1. Mg₂PbSnS₄ (P2/m): LDA (remark: doubtful: it includes the strain energy of another functional's geometry) ΔE_f -1.0 eV/atom
2. ordered Ge₀.₅Sn₀.₅PbC (I4̄m2): LDA (remark: without LO-TO splitting) maximum zone-center phonon frequency (no LO-TO splitting) 556 cm-1